According to r²SCAN, the H<sub>i</sub>–S<sub>Ge</sub> complex in α-Ge (at the measured lattice, charge +1, atom: Ge with 1 H at 1.53 Å and 3 Ge at 2.42 Å, 1.5 Å from the defect) has a Ge Bader charge q (ground state) of 0.24 e and a defect-induced change in the Bader charge on germanium of 0.24 e.

At the r²SCAN level, a single interstitial Ge atom in a-Si<sub>3</sub>N<sub>4</sub> (charge q = 0, average of all cells) (remark: a learned potential made the glass) shows a Ge Bader charge, transition-state configuration of migration of 0.58 e, a M<sub>tot</sub> at the migration TS of 0 μB, a distance between Ge and the closest neighboring atom in the activated state of migration of 1.94 Å and a strain energy of the glass at the transition state of migration of 5.77 eV.

At the r²SCAN level, Ga-site Ge at the (0001) ESF in GaN (space group No. 186) (q = +1) shows a germanium Bader net charge at the nearest site to the fault plane of 2.05 e, a nearest-neighbour distance of Ge at the site closest to the fault plane of 1.884 Å, a germanium Bader net charge away from the fault (bulk-like site) of 2.07 e and a nearest-neighbor distance of Ge far from the fault of 1.882 Å.

At the r²SCAN level, the Ge<sub>Si</sub>–C<sub>Si</sub> complex in β-Si<sub>3</sub>N<sub>4</sub> (charge 0, atom: Ge with 4 N at 1.82 to 1.85 Å, part of the defect) shows a Ge Bader charge q (ground state) of 2.17 e.

According to r²SCAN, the N<sub>i</sub>–Ge<sub>Al</sub> complex in wurtzite AlN (charge 0, atom: Ge with 4 N at 1.75 to 1.89 Å, part of the defect) has a Ge Bader charge q (ground state) of 2.00 e.

At the r²SCAN level, V<sub>O</sub> in argutite (GeO<sub>2</sub>) (q = +2) shows a Ge Bader charge averaged over 2 atoms located 2.1 Å from the center of the defect of 2.51 e, a Bader charge of one Ge atom 2.2 Å from the defect center of 2.50 e, a Bader charge of one O atom 2.2 Å from the defect center of -1.25 e, an O Bader charge averaged over 8 atoms located 2.6 Å from the center of the defect of -1.27 e, an O Bader charge averaged over 2 atoms located 2.9 Å from the center of the defect of -1.27 e and an O Bader charge averaged over 2 atoms located 3.2 Å from the center of the defect of -1.29 e.

At the r²SCAN level, the Ge<sub>In</sub>–C<sub>O</sub> complex in bixbyite In<sub>2</sub>O<sub>3</sub> (space group No. 206) (charge +3, on the In site with 6 O at 2.13 to 2.23 Å, atom: Ge with 2 O at 1.89 to 1.91 Å and 1 C at 1.96 Å, part of the defect) shows a Ge Bader charge q (ground state) of 1.22 e.

According to r²SCAN, Si<sub>i</sub> in zinc-blende Si<sub>0.5</sub>Ge<sub>0.5</sub> (space group No. 216) (an ordered alloy, charge 0, atom: Ge with 2 Ge at 2.43 to 2.63 Å and 5 Si at 2.48 to 2.92 Å, part of the defect) (remark: leaves out electrons in basins with no nucleus) has a Ge Bader charge q (ground state) of -0.06 e and a defect-induced change in the Bader charge on germanium of 0.29 e.